Computed values

At the RPBE on rescaled r2SCAN geometries level, a free-standing (112̄0) slab, 1.35 nm thick, of ruthenium (P6₃/mmc, no. 194) (thickness of 10 atomic planes) (remark: not checked against measurements) shows an excess energy over the bulk crystal (0 K) of 0.397 eV/atom and an excess energy per nominal surface area (0 K) of 3.11 J/m².
According to DFT (r2SCAN), a free-standing 0.62 nm diameter [100] nanowire of Mo (Im-3m) (6 atoms per repeat) (remark: not checked against measurements) has an excess energy over the bulk crystal (0 K) of 1.971 eV/atom and an excess energy per nominal surface area (0 K) of 3.10 J/m².
At the RPBE on rescaled r2SCAN geometries level, a free-standing [110] NW (diameter 0.48 nm) of tungsten disilicide (I4/mmm, no. 139) (6 atoms/cell, cell formula W₂Si₄) (remark: not checked against measurements; partly reconstructed from the ideal cut; run without spin, though it may be magnetic) shows an excess energy over the bulk crystal (0 K) of 1.362 eV/atom and an excess energy per nominal surface area (0 K) of 1.89 J/m².
According to PBEsol on rescaled r2SCAN geometries, a free-standing 1.83 nm thick (111) film of W (Im-3m) (20 atomic layers) (remark: not checked against measurements) has an excess energy over the bulk crystal (0 K) of 0.418 eV/atom and an excess energy per nominal surface area (0 K) of 3.88 J/m².
At the RPBE on rescaled r2SCAN geometries level, a free-standing (111) slab, 3.08 nm thick, of silver (Fm3̄m, no. 225) (thickness of 13 atomic planes) (remark: not checked against measurements) shows an excess energy over the bulk crystal (0 K) of 0.040 eV/atom and an excess energy per nominal surface area (0 K) of 0.54 J/m².
At the RPBE on rescaled r2SCAN geometries level, a free-standing (001) slab, 1.02 nm thick, of titanium aluminide (P4/mmm, no. 123) (5 atomic monolayers, Al termination top and bottom, 4-atom cell indexing) (remark: not checked against measurements) shows an excess energy over the bulk crystal (0 K, surplus atoms referred to Al metal) of 0.237 eV/atom and an excess energy per nominal surface area (0 K, surplus atoms referred to Al metal) of 1.17 J/m².
According to RPBE on rescaled r2SCAN geometries, a free-standing [21̄1̄0] NW (diameter 1.54 nm) of tungsten carbide (P6̄m2, no. 187) (52 atoms/cell, cell formula W₂₆C₂₆) (remark: not checked against measurements) has an excess energy over the bulk crystal (0 K) of 0.653 eV/atom and an excess energy per nominal surface area (0 K) of 3.80 J/m².
At the RPBE on rescaled r2SCAN geometries level, a free-standing 0.21 nm thick (001) film of TiSi2 (Fddd) (with a the shortest axis and c the longest, 1 atomic layer) (remark: not checked against measurements) shows an excess energy over the bulk crystal (0 K) of 1.450 eV/atom and an excess energy per nominal surface area (0 K) of 1.74 J/m².
According to RPBE on rescaled r2SCAN geometries, a free-standing (111) slab, 0.67 nm thick, of tantalum (Im3̄m, no. 229) (thickness of 7 atomic planes) (remark: not checked against measurements) has an excess energy over the bulk crystal (0 K) of 0.906 eV/atom and an excess energy per nominal surface area (0 K) of 2.63 J/m².
At the RPBE on rescaled PBEsol geometries level, a free-standing (100) slab, 0.39 nm thick, of platinum (Fm3̄m, no. 225) (thickness of 2 atomic planes) (remark: not checked against measurements) shows an excess energy over the bulk crystal (0 K) of 0.806 eV/atom and an excess energy per nominal surface area (0 K) of 1.62 J/m².
According to RPBE on rescaled r2SCAN geometries, a free-standing (0001) slab, 0.9 nm thick, of palladium silicide (P6̄2m, no. 189) (5 atomic layers thick, both Pd/Si surface layers 1.75 Å above the subsurface Pd/Si layer as cut) (remark: not checked against measurements) has an excess energy over the bulk crystal (0 K, surplus atoms referred to diamond Si) of 0.218 eV/atom and an excess energy per nominal surface area (0 K, surplus atoms referred to diamond Si) of 1.08 J/m².
At the DFT (r2SCAN) level, a free-standing [100] NW (diameter 0.78 nm) of niobium phosphide (I4₁md, no. 109) (10 atoms/cell, cell formula Nb₅P₅) (remark: not checked against measurements) shows an excess energy over the bulk crystal (0 K) of 1.038 eV/atom and an excess energy per nominal surface area (0 K) of 2.02 J/m².
According to RPBE on rescaled r2SCAN geometries, a free-standing 0.58 nm diameter [010] nanowire of RhSi (Pnma) (6 atoms per repeat, as Rh3Si3) (remark: not checked against measurements) has an excess energy over the bulk crystal (0 K) of 0.982 eV/atom and an excess energy per nominal surface area (0 K) of 1.64 J/m².
At the DFT (r2SCAN) level, a free-standing [111] NW (diameter 1.58 nm) of aluminum (Fm3̄m, no. 225) (85 atoms per period) (remark: not checked against measurements) shows an excess energy over the bulk crystal (0 K) of 0.290 eV/atom and an excess energy per nominal surface area (0 K) of 1.16 J/m².
According to PBEsol on rescaled r2SCAN geometries, a free-standing (100) slab, 0.73 nm thick, of ruthenium monosilicide (Pm3̄m, no. 221) (5 atomic planes, top and bottom surfaces terminated by silicon) (remark: not checked against measurements) has an excess energy over the bulk crystal (0 K, surplus atoms referred to diamond Si) of 0.470 eV/atom and an excess energy per nominal surface area (0 K, surplus atoms referred to diamond Si) of 2.22 J/m².
At the PBEsol on rescaled r2SCAN geometries level, a free-standing (0001) slab, 1.75 nm thick, of molybdenum phosphide (P6̄m2, no. 187) (11 atomic planes, top and bottom surfaces terminated by molybdenum) (remark: not checked against measurements) shows an excess energy over the bulk crystal (0 K, surplus atoms referred to Mo metal) of 0.353 eV/atom and an excess energy per nominal surface area (0 K, surplus atoms referred to Mo metal) of 3.48 J/m².
According to PBEsol on rescaled r2SCAN geometries, a free-standing [110] NW (diameter 0.81 nm) of rhodium (Fm3̄m, no. 225) (10 atoms per period) (remark: not checked against measurements) has an excess energy over the bulk crystal (0 K) of 1.227 eV/atom and an excess energy per nominal surface area (0 K) of 2.92 J/m².
At the DFT (r2SCAN) level, a free-standing [111] NW (diameter 0.81 nm) of iridium (Fm3̄m, no. 225) (24 atoms per period) (remark: not checked against measurements; magnetic here, unlike the bulk, perhaps spuriously) shows an excess energy over the bulk crystal (0 K) of 1.426 eV/atom and an excess energy per nominal surface area (0 K) of 3.23 J/m².
At the r2SCAN on rescaled PBEsol geometries level, a free-standing (0001) slab, 0.4 nm thick, of cobalt (P6₃/mmc, no. 194) (thickness of 2 atomic planes) (remark: not checked against measurements) shows an excess energy over the bulk crystal (0 K) of 0.724 eV/atom and an excess energy per nominal surface area (0 K) of 2.18 J/m².
At the DFT (r2SCAN) level, a free-standing (001) slab, 0.35 nm thick, of dinickel silicide (Pnma, no. 62) (6 atomic layers, Ni termination top and bottom, bulk-truncated d12(Ni–Si) = 0.64 Å) (remark: not checked against measurements) shows an excess energy over the bulk crystal (0 K) of 0.839 eV/atom and an excess energy per nominal surface area (0 K) of 2.21 J/m².
According to RPBE on rescaled r2SCAN geometries, a free-standing 0.46 nm diameter [2-1-10] nanowire of VSi2 (P6222) (6 atoms per repeat, as V2Si4) (remark: not checked against measurements) has an excess energy over the bulk crystal (0 K) of 1.173 eV/atom and an excess energy per nominal surface area (0 K) of 1.69 J/m².
According to DFT (r2SCAN), a free-standing 1.09 nm diameter [110] nanowire of Nb (Im-3m) (24 atoms per repeat) (remark: not checked against measurements; magnetic here, unlike the bulk, perhaps spuriously) has an excess energy over the bulk crystal (0 K) of 1.028 eV/atom and an excess energy per nominal surface area (0 K) of 2.45 J/m².
According to PBEsol on rescaled r2SCAN geometries, a free-standing 0.57 nm diameter [111] nanowire of IrAl (Pm-3m) (10 atoms per repeat, as Al5Ir5) (remark: not checked against measurements) has an excess energy over the bulk crystal (0 K) of 1.665 eV/atom and an excess energy per nominal surface area (0 K) of 2.86 J/m².
According to DFT (r2SCAN), a free-standing 2.16 nm thick (0001) film of TaN (P-6m2) (15 atomic layers, both faces Ta-terminated) (remark: not checked against measurements; magnetic here, unlike the bulk, perhaps spuriously) has an excess energy over the bulk crystal (0 K, surplus atoms referred to Ta metal) of 0.208 eV/atom and an excess energy per nominal surface area (0 K, surplus atoms referred to Ta metal) of 3.34 J/m².